Computed values

a mean-field microkinetic model on rev-vdW-DF2 (worse than guessing on published processes) gives thermal atomic layer deposition of TaSi₂ from Ta(CH₃)₃Cl₂, followed by SiHCl₃ and then H₂, on the Si-terminated TaSi₂(101̄2) surface (doses: 10 Pa for 2 s then 100 Pa for 10 s then 100 Pa for 10 s, with 5 s purges) (remark: this model missed its lab check; the model has no sink for the precursor's carbon, so any that stays limits growth; some by-products' volatility is assumed; saturation is unsure, as dense layers rebuild the surface; no growth of TaSi2, with solid C favoured; that may be false, as this functional puts deposition too far uphill; not yet steady) a net Si growth per cycle (100 °C) of -0.035 atoms/nm² and a net Ta growth per cycle (100 °C) of 0.00 atoms/nm².
a mean-field microkinetic model on r2SCAN+rVV10//rev-vdW-DF2 (worse than guessing on published processes) gives thermal ALD of TiSi2 on Si-terminated C54-TiSi2(111) from Ti(N(CH3)2)3Cp, then SiHCl3, then H2 (doses: 10 Pa for 2 s then 100 Pa for 10 s then 100 Pa for 10 s, with 5 s purges) (remark: this model missed its lab check; the model has no sink for the precursor's carbon, so any that stays limits growth; saturation is unsure, as dense layers rebuild the surface; no growth of TiSi2, with solid TiN favoured; that may be false, as this functional puts deposition too far uphill) a net Si growth per cycle (100 °C) of 0.00 atoms/nm² and a net Ti growth per cycle (100 °C) of 0.00 atoms/nm².